At the r²SCAN+rVV10 with HSE06 band edges level, Al5C3N(0001)/CaGa4O7(20-1) shows a valence offset (film less substrate) of 2.53 eV and a conduction offset (film less substrate) of 0.346 eV. According to r2SCAN, Al6NbZr (P4/mmm) has a volume of 16.6 Å³/atom. According to r²SCAN+rVV10 with HSE06 band edges, SrMg2As2(10-11)/CaMg2As2(10-11) has a valence offset (film less substrate) of -0.0829 eV and a conduction offset (film less substrate) of -0.0673 eV. According to r²SCAN+rVV10 with HSE06 band edges, Pm-3m BaSnO3(110) on Cmcm Sr2Ta2O7(010) has a valence offset (film less substrate) of 0.0260 eV and a conduction offset (film less substrate) of -1.75 eV. According to HSE06 + SOC, the junction between In0.25Ga0.75As0.1875Sb0.8125 and In0.3125Al0.6875Sb, pseudomorphic on GaSb(001) has an electron barrier from the first layer into the second of 0.752 eV, a hole barrier from the first layer into the second of 0.133 eV, a calculated first layer's gap of 0.335 eV and a calculated second layer's gap of 1.22 eV. According to r²SCAN+rVV10, HfN(100) covered by NdSb(100) has a work of separation of 1.54 J/m², a shortest distance across of 2.79 Å and a contact potential of 1.80 eV. At the r²SCAN+rVV10 with HSE06 band edges level, Mo(110) on top of wurtzite-type ZnO(10−10) shows an electron barrier of -0.115 eV. At the r²SCAN+rVV10 level, Rh(001) on MgO(001) (rock salt structure) (remark: this method failed a lab check: a work of adhesion's change between two substrates) shows a work of separation of 1.11 J/m², a work of adhesion (at most twice the metal's surface energy) of 1.11 J/m² and a contact angle of 130 degrees. According to r²SCAN+rVV10, hexagonal Si3N4(10-10) covered by hexagonal BN(0001) has a work of separation of 0.556 J/m², a shortest distance across of 2.00 Å and an interface dipole of -1.70 eV. At the r²SCAN+rVV10 with HSE06 band edges level, a Ru(0001)/BaWO4(101) Schottky contact (remark: this method failed a lab check: a barrier's change between two metals on one substrate) shows an electron barrier of 1.57 eV and a hole barrier of 4.65 eV. At the r²SCAN+rVV10 level, Hf2BSb (P63/mmc) (partner: Mg(0001)) shows a work of adhesion to Mg(0001) by r2SCAN+rVV10 of 2.41 J/m². According to r²SCAN+rVV10 with HSE06 band edges, SrO(100)/MgO(100) has a valence offset (film less substrate) of 0.454 eV and a conduction offset (film less substrate) of -1.46 eV. At the r²SCAN+rVV10 level, rhombohedral Al2O3(01-12) covered by Lu(0001), lattice match 2 shows a shortest distance across of 2.14 Å and an interface dipole of 0.530 eV. According to PBEsol, YBiHf2O8 (P2) has a volume of 12.8 Å³/atom. According to r²SCAN+rVV10, BP(100) covered by Cd(10-10), lattice match 2 has a shortest distance across of 2.30 Å and an interface dipole of -1.42 eV. At the r²SCAN+rVV10 level, Si(111) covered by Sc2O2S(0001) shows a shortest distance across of 1.79 Å. At the r²SCAN+rVV10 level, Ti(10-10) covered by Mg(10-11) shows a work of separation of 2.61 J/m², a shortest distance across of 2.87 Å and a contact potential of -0.141 eV. At the r2SCAN level, the GaP(110)–Ru interface shows an interface energy of 1.06 J/m². According to r²SCAN+rVV10 with HSE06 band edges, F-43m CdS(110) on Pa-3 RuSe2(100), fit 2 has a valence offset (film less substrate) of -0.382 eV and a conduction offset (film less substrate) of 0.502 eV. According to r²SCAN+rVV10 with HSE06 band edges, NaCl(110)/GdScO3(100) (remark: 4f levels left out) has a valence offset (film less substrate) of -1.88 eV and a conduction offset (film less substrate) of -1.48 eV. At the r²SCAN+rVV10 with HSE06 band edges level, Fm-3m CaF2(110) on Ia-3 La2O3(110) shows a valence offset (film less substrate) of -3.01 eV and a conduction offset (film less substrate) of 1.57 eV. According to r²SCAN+rVV10, hexagonal GaN(0001)A covered by PdCoO2(01-12) has a shortest distance across of 1.94 Å and an interface dipole of -0.454 eV. According to r²SCAN+rVV10, AlP(110) covered by NaCl(100), lattice match 2 has a work of separation of 0.257 J/m², a shortest distance across of 2.37 Å and an interface dipole of -1.47 eV. According to r²SCAN+rVV10 with HSE06 band edges, SrCl2(111)/PbS(111) has a valence offset (film less substrate) of -3.91 eV and a conduction offset (film less substrate) of 2.30 eV. At the r2SCAN level, the (10-10) face of RuHf6Sb2 (P-62m) shows a work function of 3.93 eV. According to r²SCAN+rVV10, CaO(100) covered by IrO2(100) (remark: this method failed a lab check: work of separation) has a work of separation of 0.649 J/m². According to HSE06 with r²SCAN's spin-orbit shift, PtTeS on MoSeS has a calculated lower sheet's gap of 1.94 eV and a calculated upper sheet's gap of 1.23 eV. According to r2SCAN, Re3Bi2O12 (I4/mmm) has a strain at the best match to cubic LaAlO3(001) that keeps its symmetry of 0.70 %, a smallest cell that fits cubic LaAlO3(001) within 2% of 14 Å², a strain at the best simple match to cubic LaAlO3(001) that keeps its symmetry of 0.70 % and a strain at the best simple match to cubic LaAlO3(001) of 0.7 %. According to r2SCAN, Ta7C3 (P-3m1) has a net magnetic moment of 0.00 μB/atom. According to r²SCAN+rVV10, Nb(110) on top of SrO-terminated cubic perovskite-type SrTiO3(001) has a spacing of 2.37 Å. At the r²SCAN+rVV10 level, V(110) on top of rock salt-type TiC(110) shows a spacing of 1.23 Å. At the r²SCAN+rVV10 level, Fm-3m TaN(100) on Fm-3m NbN(100) shows a work of separation of 3.47 J/m², a shortest distance across of 2.21 Å and a contact potential of -0.127 eV.